Computed values

| formula | theory | remark | Allen-Feldman thermal conductivity (100 K) [W/(m K)] | Allen-Feldman thermal conductivity (150 K) [W/(m K)] | Allen-Feldman thermal conductivity (200 K) [W/(m K)] | Allen-Feldman thermal conductivity (250 K) [W/(m K)] | Allen-Feldman thermal conductivity (400 K) [W/(m K)] | Allen-Feldman thermal conductivity (500 K) [W/(m K)] |
|---|---|---|---|---|---|---|---|---|
| amorphous Sb33Se36Te31 | r²SCAN+rVV10 | a learned potential made the glass; this method failed its lab check; its conductivities tend to be low | 0.158 | 0.166 | 0.169 | 0.170 | 0.172 | 0.172 |
| (SiO₂)₀.₇₇(TiO₂)₀.₂₃ glass | r²SCAN+rVV10 | a learned potential made the glass; this method failed its lab check; its conductivities tend to be low | 0.448 | 0.614 | 0.727 | 0.809 | 0.955 | 1.01 |
| Ge₂₇Te₂₃S₅₀ glass | r²SCAN+rVV10 | a learned potential made the glass; this method failed its lab check; its conductivities tend to be low | 0.128 | 0.141 | 0.148 | 0.152 | 0.157 | 0.158 |
| amorphous Zr64Y36 oxynitride with 20% N | r²SCAN+rVV10 | a learned potential made the glass; this method failed its lab check; its conductivities tend to be low | 0.493 | 0.684 | 0.814 | 0.902 | 1.03 | 1.07 |